Within MACE-MPA-0 (machine-learned potential), Sr4MgSe5 (I4/mmm) is found to have a bulk modulus B_0 of 45 GPa.

Al₃Sc₂In₂N₇ (I4/mmm) was studied in PET-OMat-S (machine-learned potential), where its bulk modulus B_0 equals 185 GPa.

Sc₄RhCo₂Hg (R-3m) was studied in PET-OMat-S (machine-learned potential), where its bulk modulus B_0 equals 104 GPa.

Within MACE-MPA-0 (machine-learned potential), CrAlF6 (R-3) is found to have a bulk modulus B_0 of 32 GPa.

Mg₄Pd₃Au (R-3m) was studied in PET-MAD-S 1.6 (machine-learned potential), where its bulk modulus B_0 equals 90 GPa.

Within HSE06, MgNi₆Ga (P4/mmm) is found to have a bulk modulus B_0 of 153 GPa.

Ca₃ZnO (Pm-3m) was studied in AM05, where its bulk modulus B_0 equals 54 GPa.

CaCdAs (C2/m) (in the unit cell of CaZnAs) was studied in r2SCAN, where its bulk modulus B_0 equals 82 GPa.

Ca₂AuO₂I (R-3m) was studied in r2SCAN, where its bulk modulus B_0 equals 58 GPa.

CrIr (P4/mmm) (in the unit cell of VIr) was studied in GAM, where its bulk modulus B_0 equals 125 GPa.

Within vdW-DF3-opt1, PdAl2 (Fm-3m) is found to have a bulk modulus B_0 of 116 GPa.

In2Sc3AlN6 (Pm) was studied in r2SCAN, where its bulk modulus B_0 equals 209 GPa.

Within HSE06, FrKNaSb (P-3m1) (in the unit cell of FrRbNaSb) is found to have a bulk modulus B_0 of 6 GPa.

Within SevenNet-l3i5 (machine-learned potential), Y₃AuZn₂Al₃ (P-62m) is found to have a bulk modulus B_0 of 72 GPa.

Within HSE06, ScLiAlSn (Pmmm) is found to have a bulk modulus B_0 of 66 GPa.

InMnVF₆ (P-31c) was studied in PET-OMat-S (machine-learned potential), where its bulk modulus B_0 equals 31 GPa.

AlGaN₂ (P3m1) was studied in PET-OMAD-S (machine-learned potential), where its bulk modulus B_0 equals 188 GPa.

Ta₂NbGe₂ (P4/mbm) was studied in PBEsol, where its bulk modulus B_0 equals 200 GPa.

La₂AgGa (Fm-3m) was studied in r2SCAN, where its bulk modulus B_0 equals 55 GPa.

Within SevenNet-l3i5+D3(BJ) (machine-learned potential), Rb5RhTeO2 (P4/mmm) (on the lattice of Rb5RhSeO2) is found to have a bulk modulus B_0 of 27 GPa.

K₂InAsI₆ (R3) was studied in PET-OMAD-S (machine-learned potential), where its bulk modulus B_0 equals 13 GPa.

Within r2SCAN, BaCaSbBr (R-3m) is found to have a bulk modulus B_0 of 30 GPa.

Within r2SCAN, MnNiSe₂O₈ (P-3m1) (remark: not the ground state) is found to have a bulk modulus B_0 of 97 GPa.

Within PBEsol, CdCr₂SnO₆ (R3) is found to have a bulk modulus B_0 of 185 GPa.

Mg₄Se₃S (P-43m) was studied in SevenNet-0 (machine-learned potential), where its bulk modulus B_0 equals 48 GPa.

Na2GeMoN4 (I-4) was studied in PET-OMat-S (machine-learned potential), where its bulk modulus B_0 equals 78 GPa.

Zn₄InGaO₇ (P6₃/mmc) was studied in PBEsol, where its bulk modulus B_0 equals 157 GPa.

AgCu₂PbSe₄ (I-42m) was studied in SevenNet-l3i5 (machine-learned potential), where its bulk modulus B_0 equals 52 GPa.

TaMnAl₂ (P4/mmm) was studied in r2SCAN (remark: doubtful: it relaxed to a cell whose proportions differ from the given one's by over 8%), where its bulk modulus B_0 equals 129 GPa.

ScHf₃C₂Te₂ (P-6m2) was studied in PET-MAD-S 1.6 (machine-learned potential), where its bulk modulus B_0 equals 129 GPa.

Within HSE06, Cs2NiH5 (P4/mmm) is found to have a bulk modulus B_0 of 20 GPa.

Within MACE-MPA-0 (machine-learned potential), Pd₇In (I4/mmm) is found to have a bulk modulus B_0 of 140 GPa.